Simulation summary

We ran PBEsol on monoclinic InGa2PSb2 (space group Cm, no. 8) and found that its volume is 27.5 Å³ per atom.
When NaAl2S3I (space group Cm) (-1.5% biaxial strain in the (001) plane) is calculated with PBEsol, the static dielectric constant is 7.0.
When LaAlS2 (space group Pm) is calculated with PET-OMat-S+D3(BJ) (machine-learned potential), the volume is 21.5 Å³ per atom.
We ran SevenNet-0+D3(BJ) (machine-learned potential) on rhombohedral LiNa2BiCl6 (space group R3, no. 146) and found that its volume is 24.6 Å³ per atom.
When Tl2Li3I5 (space group C2/m) is calculated with MACE-MPA-0 (machine-learned potential), the bulk modulus is 12 GPa.
When trigonal ordered MoAs1.75P0.25 (space group P3m1, no. 156) is calculated with r²SCAN, the formation energy is -0.27 eV per atom.
We ran GFN1-xTB (tight binding) on CuPt-ordered InAlP2 (space group R3m) (-3% biaxial strain in the (0001) plane, other dimensions held) and found that its energy relative to the unstrained cell is 23.38 meV/atom and its mean in-plane stress, positive in tension is -5.631 GPa.
When orthorhombic Ta3W6NbNi2 (space group Immm, no. 71) (lattice parameters set to Ta3W6NbMo2 values) is calculated with r²SCAN, the lowest optical phonon at the zone centre (negative if imaginary) is 102.6 cm⁻¹.
We ran PBEsol on cubic LiZrRuAs (space group F-43m, no. 216) and found that its static dielectric constant is 34.4.
When rhombohedral In4GaPAs4 (space group R3m, no. 160) (+3% (0001) biaxial strain) is calculated with PBEsol (remark: doubtful: the gap is so narrow that the bands may be crossed or inverted), the calculated band gap is 0.06 eV.
We ran PBEsol on orthorhombic ordered Mg0.25Cd0.75O (space group Pmmm, no. 47) (remark: without LO-TO splitting) and found that its highest zone-center phonon is 475 cm⁻¹.
When YCu2Ag2Zn2 (space group Imm2) is calculated with HSE06, the calculated band gap is 0.00 eV.